Relaxed structures from a DFT study of AlSb (F-43m); in tension along [111]

They can include metastable forms, forms that only their symmetry keeps from distorting, and reference structures, such as a clean host or a free molecule. Many lattices were held, and may come from another functional.

The crystal (AlSb), relaxed in r2SCAN with its tensile strain held at 1% and its other strains free:
{"group": "R3m", "cell": {"a": 4.358, "c": 10.804}, "sites": [["Al", "3a", 0, 0, 0.0006], ["Sb", "3a", 0, 0, 0.2494]]}

The crystal (AlSb), relaxed in r2SCAN with its tensile strain held at 2.5% and its other strains free:
{"group": "R3m", "cell": {"a": 4.346, "c": 10.964}, "sites": [["Al", "3a", 0, 0, 0.0013], ["Sb", "3a", 0, 0, 0.2487]]}

The crystal (AlSb), relaxed in r2SCAN with its tensile strain held at 5% and its other strains free:
{"group": "R3m", "cell": {"a": 4.328, "c": 11.231}, "sites": [["Al", "3a", 0, 0, 0.0023], ["Sb", "3a", 0, 0, 0.2477]]}

The crystal (AlSb), relaxed in r2SCAN with its tensile strain held at 7.5% and its other strains free:
{"group": "R3m", "cell": {"a": 4.313, "c": 11.499}, "sites": [["Al", "3a", 0, 0, 0.0029], ["Sb", "3a", 0, 0, 0.2471]]}

The crystal (AlSb), relaxed in r2SCAN with its tensile strain held at 10% and its other strains free:
{"group": "R3m", "cell": {"a": 4.302, "c": 11.766}, "sites": [["Al", "3a", 0, 0, 0.0032], ["Sb", "3a", 0, 0, 0.2468]]}

The crystal (AlSb), relaxed in r2SCAN with its tensile strain held at 12.5% and its other strains free:
{"group": "R3m", "cell": {"a": 4.293, "c": 12.034}, "sites": [["Al", "3a", 0, 0, 0.0031], ["Sb", "3a", 0, 0, 0.2469]]}

The crystal (AlSb), relaxed in r2SCAN with its tensile strain held at 15% and its other strains free:
{"group": "R3m", "cell": {"a": 4.288, "c": 12.301}, "sites": [["Al", "3a", 0, 0, 0.9976], ["Sb", "3a", 0, 0, 0.7524]]}

The crystal (AlSb), relaxed in r2SCAN with its tensile strain held at 20% and its other strains free:
{"group": "R3m", "cell": {"a": 4.288, "c": 12.836}, "sites": [["Al", "3a", 0, 0, 0.0004], ["Sb", "3a", 0, 0, 0.7496]]}

The crystal (AlSb), relaxed in r2SCAN with its tensile strain held at 17.5% and its other strains free:
{"group": "R3m", "cell": {"a": 4.287, "c": 12.569}, "sites": [["Al", "3a", 0, 0, 0.0012], ["Sb", "3a", 0, 0, 0.2488]]}

The crystal (AlSb), relaxed in PBEsol with its tensile strain held at 1% and its other strains free:
{"group": "R3m", "cell": {"a": 4.345, "c": 10.772}, "sites": [["Al", "3a", 0, 0, 0.0006], ["Sb", "3a", 0, 0, 0.2494]]}

The crystal (AlSb), relaxed in PBEsol with its tensile strain held at 2.5% and its other strains free:
{"group": "R3m", "cell": {"a": 4.332, "c": 10.932}, "sites": [["Al", "3a", 0, 0, 0.9986], ["Sb", "3a", 0, 0, 0.7514]]}

The crystal (AlSb), relaxed in PBEsol with its tensile strain held at 5% and its other strains free:
{"group": "R3m", "cell": {"a": 4.312, "c": 11.199}, "sites": [["Al", "3a", 0, 0, 0.0025], ["Sb", "3a", 0, 0, 0.2475]]}

The crystal (AlSb), relaxed in PBEsol with its tensile strain held at 7.5% and its other strains free:
{"group": "R3m", "cell": {"a": 4.295, "c": 11.465}, "sites": [["Al", "3a", 0, 0, 0.9967], ["Sb", "3a", 0, 0, 0.7533]]}

The crystal (AlSb), relaxed in PBEsol with its tensile strain held at 10% and its other strains free:
{"group": "R3m", "cell": {"a": 4.281, "c": 11.732}, "sites": [["Al", "3a", 0, 0, 0.0037], ["Sb", "3a", 0, 0, 0.2463]]}

The crystal (AlSb), relaxed in PBEsol with its tensile strain held at 12.5% and its other strains free:
{"group": "R3m", "cell": {"a": 4.27, "c": 11.999}, "sites": [["Al", "3a", 0, 0, 0.9962], ["Sb", "3a", 0, 0, 0.7538]]}

The crystal (AlSb), relaxed in PBEsol with its tensile strain held at 15% and its other strains free:
{"group": "R3m", "cell": {"a": 4.264, "c": 12.265}, "sites": [["Al", "3a", 0, 0, 0.0033], ["Sb", "3a", 0, 0, 0.2467]]}

The crystal (AlSb), relaxed in PBEsol with its tensile strain held at 20% and its other strains free:
{"group": "R3m", "cell": {"a": 4.26, "c": 12.799}, "sites": [["Al", "3a", 0, 0, 0.0011], ["Sb", "3a", 0, 0, 0.2489]]}

The crystal (AlSb), relaxed in PBEsol with its tensile strain held at 22.5% and its other strains free:
{"group": "R3m", "cell": {"a": 4.264, "c": 13.065}, "sites": [["Al", "3a", 0, 0, 0.0009], ["Sb", "3a", 0, 0, 0.7491]]}

The crystal (AlSb), relaxed in PBEsol with its tensile strain held at 17.5% and its other strains free:
{"group": "R3m", "cell": {"a": 4.26, "c": 12.532}, "sites": [["Al", "3a", 0, 0, 0.9976], ["Sb", "3a", 0, 0, 0.7524]]}

The crystal (AlSb), relaxed in RPBE with its tensile strain held at 1% and its other strains free:
{"group": "R3m", "cell": {"a": 4.429, "c": 10.978}, "sites": [["Al", "3a", 0, 0, 0.0005], ["Sb", "3a", 0, 0, 0.2495]]}

The crystal (AlSb), relaxed in RPBE with its tensile strain held at 2.5% and its other strains free:
{"group": "R3m", "cell": {"a": 4.418, "c": 11.142}, "sites": [["Al", "3a", 0, 0, 0.9988], ["Sb", "3a", 0, 0, 0.7512]]}

The crystal (AlSb), relaxed in RPBE with its tensile strain held at 5% and its other strains free:
{"group": "R3m", "cell": {"a": 4.401, "c": 11.413}, "sites": [["Al", "3a", 0, 0, 0.0021], ["Sb", "3a", 0, 0, 0.2479]]}

The crystal (AlSb), relaxed in RPBE with its tensile strain held at 7.5% and its other strains free:
{"group": "R3m", "cell": {"a": 4.388, "c": 11.685}, "sites": [["Al", "3a", 0, 0, 0.0026], ["Sb", "3a", 0, 0, 0.2474]]}

The crystal (AlSb), relaxed in RPBE with its tensile strain held at 10% and its other strains free:
{"group": "R3m", "cell": {"a": 4.377, "c": 11.957}, "sites": [["Al", "3a", 0, 0, 0.9972], ["Sb", "3a", 0, 0, 0.7528]]}

The crystal (AlSb), relaxed in RPBE with its tensile strain held at 12.5% and its other strains free:
{"group": "R3m", "cell": {"a": 4.37, "c": 12.228}, "sites": [["Al", "3a", 0, 0, 0.0025], ["Sb", "3a", 0, 0, 0.2475]]}

The crystal (AlSb), relaxed in RPBE with its tensile strain held at 15% and its other strains free:
{"group": "R3m", "cell": {"a": 4.366, "c": 12.5}, "sites": [["Al", "3a", 0, 0, 0.9983], ["Sb", "3a", 0, 0, 0.7517]]}

The crystal (AlSb), relaxed in RPBE with its tensile strain held at 17.5% and its other strains free:
{"group": "R3m", "cell": {"a": 4.365, "c": 12.772}, "sites": [["Al", "3a", 0, 0, 0.9995], ["Sb", "3a", 0, 0, 0.7505]]}

The crystal (AlSb), relaxed in RPBE with its tensile strain held at 20% and its other strains free:
{"group": "R3m", "cell": {"a": 4.368, "c": 13.044}, "sites": [["Al", "3a", 0, 0, 0.9985], ["Sb", "3a", 0, 0, 0.2515]]}

The crystal (AlSb), relaxed in RPBE with its tensile strain held at 18.75% and its other strains free:
{"group": "R3m", "cell": {"a": 4.366, "c": 12.908}, "sites": [["Al", "3a", 0, 0, 0.0005], ["Sb", "3a", 0, 0, 0.7495]]}

The crystal (AlSb), relaxed in RPBE with its tensile strain held at 16.5% and its other strains free:
{"group": "R3m", "cell": {"a": 4.365, "c": 12.663}, "sites": [["Al", "3a", 0, 0, 0.999], ["Sb", "3a", 0, 0, 0.751]]}
